Simulation summary

unsupported 8-cation-layer ZrO2 (001) slab cleaved from the centrosymmetric orthorhombic Pbcn phase, Miller indices referred to a 5.0 × 5.6 × 5.2 Å cell, clean surface / r2SCAN+rVV10 (remark: not checked against measurements; the Pbcn crystal isn't quite a minimum; the film left that phase as it relaxed, and what it became depends on the search) / half the slab's total excess 2D stress along the 5.03 Å lattice vector (tensile positive): -3.51 N/m / half the slab's total excess 2D stress perpendicular to the 5.03 Å lattice vector (tensile positive): 12.86 N/m / excess shear stress per face along the 5.03 Å cell edge (absolute value): 0.00 N/m